GGA-PBEsol run on ThGe2(100) surface [#65], 6.0 Å thick film finished: calculated band gap = 0.00 eV
rigid-ion Morse (force field) run on MgZnSn2O6 [R3] finished: elastic constant C44 = 47.26 GPa, Poisson's ratio (Hill average) = 0.311, longitudinal speed of sound in a polycrystal = 6.160 km/s, transverse speed of sound in a polycrystal = 3.223 km/s, elastic Debye temperature = 477.8 K
GGA-PBE run on C(10-11) surface [#148], 13.4 Å thick hydrogen-passivated film finished: electron affinity = 0.38 eV
GGA-PBEsol run on monoclinic HfO2(001) surface [#14], 5.2 Å thick film finished: ionization potential = 7.18 eV
rev-vdW-DF2 run on Ge4STe3 [#6], biaxial ε∥ = +4.5% in (010) ∥ {11-20}_hex of the parent lattice finished: lattice constant a = 4.498 Å, lattice constant b = 4.041 Å, lattice constant c = 12.44 Å
GGA-PBE run on Cd2Zn3S4Se(11-20) surface [#160], 8.0 Å thick film finished: surface energy = 0.29 J/m²
GGA-PBEsol run on NaAuPb(110) surface [#69], 9.8 Å thick film finished: density of states within about 0.2 eV of the Fermi level = 0.305 states/eV per atom
MACE-MPA-0 (machine-learned potential) run on Na6BiSbO8 [#3] finished: bulk modulus = 61 GPa
PBE+D3(BJ) run on Sb2Se3 [Pnma], sheet, 2 layers finished: calculated smallest direct gap = 0.888 eV [measured: bulk Sb2Se3 (orthorhombic, Pnma): smallest direct gap = 1.17 eV (298 K)]
GGA-PBEsol run on RbK2B2Ta3O12 [#38] finished: mean distance from Rb to its 17 nearest neighbours = 3.089 Å
GGA-PBE run on Hf2ZrSe5Te, neutral Te-on-Se antisite (site 3 of 5) in a sheet, 27-atom cell, from the pure elements (remark: doubtful: it includes the strain energy of another functional's geometry) finished: formation energy = 0.83 eV
DFT-LDA run on Cu2IrOsO6 [R-3] finished: density of states within about 0.4 eV of the Fermi level = 0.674 states/eV per atom